DFT results

## LiFeP2O7 [C2], (110) surface
r²SCAN+U results
remark: may be polar
surface energy γ: 1.04 J/m2

## orthorhombic HfIrSi [Pnma, orthorhombic]
DFT (r2SCAN) results
theoretical density: 14.11 g/cm3
E_hull (compound itself excluded from the hull): -116 meV per atom
cohesive energy: 7.24 eV/atom
density of states at the Fermi level: 0.58 per eV per atom

## tetragonal Mn2Nb3Pd [I41/amd, tetragonal], double counting: fixed, bands: r2scan, kelvin: 600
r²SCAN+DMFT at 600 K with a fixed double counting, paramagnetic results
charge gap of the paramagnetic DMFT solution: 0.0 eV
largest unscreened (instantaneous) local moment along one axis within DMFT: 2.59 μB

## B2 RuV
DFT (r2SCAN) results
net magnetic moment μ: 0.40 μB per atom

## rhombohedral BaFe2O6Ti [R3m, rhombohedral]
r²SCAN+U results
theoretical density: 5.49 g/cm3
E_hull (compound itself excluded from the hull): 27 meV per atom

## BNO4 [P21]
hybrid DFT (HSE06) results
calculated bandgap: 5.75 eV

## rhombohedral Fe8Si [R-3, rhombohedral]
DFT (r2SCAN) results
B_0: 174 GPa

## triclinic GaLi2Mn2Te5 [P1, triclinic]
DFT (r2SCAN) results
energy gain of the FM state over the most stable alternative spin configuration: 32 meV per magnetic atom

## monoclinic FeIMnSe2 [P2, monoclinic]
r²SCAN+rVV10 results
theoretical density: 5.05 g/cm3
E_hull (compound itself excluded from the hull): 44 meV per atom
cohesive energy: 3.63 eV/atom

## MnO3 [Pm-3m]
DFT (r2SCAN) results
calculated bandgap: 0.00 eV

## monoclinic NbNi2O5 [Cc, monoclinic]
r²SCAN+U results
net magnetic moment μ: 0.38 μB per atom

## monoclinic As17Fe7 [C2/m, monoclinic], double counting: fixed, bands: r2scan, kelvin: 600
r²SCAN+DMFT at 600 K with a fixed double counting, paramagnetic results
charge gap of the paramagnetic DMFT solution: 0.0 eV
maximum single-axis long-lived local moment of the paramagnetic phase from DMFT: 0.59 μB
largest unscreened (instantaneous) local moment along one axis within DMFT: 1.71 μB

## PdTiS2 [Pnma]
r²SCAN+rVV10 results
theoretical density: 5.75 g/cm3
E_hull (compound itself excluded from the hull): 98 meV per atom
cohesive energy: 4.96 eV/atom
density of states at the Fermi level: 0.23 per eV per atom

## orthorhombic Ag2CaS4W [Imma, orthorhombic]
DFT (r2SCAN) results
theoretical density: 5.28 g/cm3
E_hull (compound itself excluded from the hull): 272 meV per atom
cohesive energy: 4.18 eV/atom
density of states at the Fermi level: 0.24 per eV per atom

## orthorhombic ErO3Sc [Pnma, orthorhombic]
hybrid DFT (HSE06) results
theoretical density: 7.20 g/cm3
E_hull (compound itself excluded from the hull): 41 meV per atom

## ScSb3S6 [P21/m]
r²SCAN+rVV10 results
atomic volume: 23.8 Å³ per atom

## MnAlZrO5 [P21/c]
hybrid DFT (HSE06) results
calculated direct band gap: 2.72 eV
theoretical density: 5.15 g/cm3

## rhombohedral AsLa4O2 [R-3m, rhombohedral]
r²SCAN+rVV10 results
formation enthalpy: -2.19 eV/atom

## cubic Cu6O8Sn [Fm-3m, cubic]
r²SCAN+U results
net magnetic moment μ: 0.00 μB per atom

## La2Mn2ThP2O4 [I4/mmm]
hybrid DFT (HSE06) results
net magnetic moment μ: 0.00 μB per atom

## orthorhombic BaMgP2Zn [Pnma, orthorhombic], (102) facet
DFT (r2SCAN) results
surface energy γ: 0.75 J/m2

## orthorhombic AlAs2Y [Amm2, orthorhombic]
r²SCAN+rVV10 results
formation enthalpy: -1.17 eV/atom

## AlGe5Bi2 [Pmm2]
r²SCAN+rVV10 results
net magnetic moment μ: 0.00 μB per atom

## monoclinic AlCu5F24Sc2 [P2/m, monoclinic]
LDA+U results
spin-spiral twist rate from the generalised Bloch theorem: 140 ° per nm